{"compound": "C diffusion along the Σ9 (114)[1-10] symmetric tilt grain boundary in fcc Cu", "method": "r²SCAN", "remark": "this method missed its lab check", "E_segr vs the solute in its ground-state site in bulk Cu (<0 = bound) [eV]": -0.54}
{"compound": "a-In–Ga–Zn–O with cation ratio In:Ga:Zn = 1:4:1", "system": "O atom (bonded to 2 Ga and 1 Zn at 1.82 to 1.93 Å), defect-free, quenched sample 6", "method": "r²SCAN with semicore states", "remark": "such values missed their lab check; a learned potential made the glass", "¹⁷O C_Q [MHz]": 5.98}
{"compound": "amorphous In-Ga-Zn oxide (In:Ga:Zn = 5:1:6)", "system": "O atom (neighbours Zn at 1.92 Å (which has 4 O), Zn at 1.96 Å (4 O), Zn at 2.01 Å (4 O), Ga at 2.10 Å (3 O); 3.09 Å from the defect) at an O vacancy holding one H (charge -1; as H on metal; the missing O was bonded to 2 In and 1 Ga; nearest metals Ga at 1.6 Å, In at 1.7 Å, In at 2.4 Å, Zn at 3.3 Å and Zn at 3.7 Å)", "method": "LAK ΔSCF on r²SCAN geometries", "remark": "not checked against measurements; a learned potential made the glass; it may ionize in a larger cell; metals trap two of the electrons, and in HSE06 such forms are almost never as stable as charge +1; without the cell's charged background, about 0.2 eV higher per unit of positive charge", "O 1s core-level shift (CLS) from the mean O binding energy in the pristine film [eV]": 0.11}
{"compound": "Al(CH3)2 on CO-covered, Al-terminated RuAl(100) (CO coverage 11.2 nm⁻²)", "system": "1.07 nm² cell", "method": "optB88-vdW//rev-vdW-DF2", "remark": "the same calculation in rev-vdW-DF2 missed its lab check on clean surfaces; the layer rearranges into a higher form than its reference, and a lower one may exist; an adsorbed state may be short-lived; it binds differently on the clean surface", "change in adsorption energy relative to the clean surface (positive = weaker binding) [eV]": 1.49}
{"compound": "α-cristobalite SiO2(101) with 4.9 single silanols per nm²", "system": "etch step (*NH)SiF(CH3)2 + HF(g) + H2O(g) → *NH2 + H2O(g) + SiF2(CH3)2(g) (HF breaking the last Si-N back bond, with H2O as the proton's relay), 1.63 nm² cell", "method": "HSE06-D3(BJ)//r²SCAN+rVV10 with a CCSD(T) cluster correction", "remark": "r2SCAN+rVV10 missed its lab check on barriers; a higher saddle may lie on the way", "reaction barrier measured from the adsorbed initial state [eV]": 0.89, "transition-state energy minus the sum of the isolated reactant energies [eV]": -0.30, "reverse activation energy relative to the adsorbed products [eV]": 1.10, "overall energy barrier (largest increase from any state to a subsequent one, including desorption) [eV]": 0.91}
{"compound": "intermediate of the gas-phase ligand exchange PtH2(CH3)Cp + AlH3 → PtH3Cp + AlH2(CH3)", "system": "singlet, with both the old and the new bonds", "method": "ωB97M-V//ωB97X-D3(BJ)", "remark": "not checked against measurements", "enthalpy change from the free reactants at 298 K [kJ/mol]": -17.9}
{"compound": "amorphous Si40O40N18C10H14 cell representing SiOCN with 11 at.% H", "system": "reaction Si-N + HBr → Si-Br + H-N of one molecule with one Si-N bond, at one 1.75 Å bond picked for a low transition state and for a low product, with the attacked Si bonded to 2 O and 2 N, and the leaving N to 3 Si at angles of 125° and 126° to the bond, with the molecule beside it, before it reacts", "method": "r²SCAN+rVV10", "remark": "the glass is a bond-switching model", "net Bader charge of the silicon atom under attack [e]": 3.18, "partial charge (Bader) on the leaving N [e]": -2.29, "net Bader charge on the reacting molecule's Br [e]": -0.40, "Bader effective charge of the H atom that undergoes transfer [e]": 0.31}
{"compound": "the reaction Rh(cod)* + O* → Rh(cyclo[CH2CH2CHCHCH2CHCHCH])* + OH* on Rh(100)", "system": "cod: 1,5-cyclooctadiene", "method": "rev-vdW-DF2", "remark": "this method missed its lab check", "ETS − EIS, with the reactants adsorbed separately as the initial state [eV]": 1.09}